DFT results

[r2SCAN shifted to the HSE06 gap] VAlO₄ (Cmcm): refractive index at 589 nm for light polarized along a = 2.04, b-axis refractive index at 589 nm = 2.13, refractive index along the c axis at 589 nm = 2.13
[r2SCAN] SnPd₅Mn (P4/mmm), 119Sn Mössbauer spectrum: Sn Mössbauer isomer shift with respect to CaSnO₃ or SnO₂ = 1.69 mm/s, electric quadrupole splitting at the tin nucleus = 0.68 mm/s, EFG Vzz (Sn) = -8.20 ×10²¹ V/m², tin electric field gradient (EFG) asymmetry parameter = 0.00
[r2SCAN] Ba2Ag8Se7 (Pmn21): EFG Vzz (Ba) = -2.40 ×10²¹ V/m², barium electric field gradient (EFG) asymmetry parameter = 0.77, Ba quadrupolar coupling constant CQ (absolute value) = 13.7 MHz, Ba NQR frequency ν_NQR (highest line) = 7.50 MHz
[r2SCAN] In₅Pt₂Ca (Immm): mean atoms-in-molecules (AIM) basin volume for Ca = 16.1 Å³, mean atoms-in-molecules (AIM) basin volume for Pt = 27.9 Å³, mean atoms-in-molecules (AIM) basin volume for In = 22.2 Å³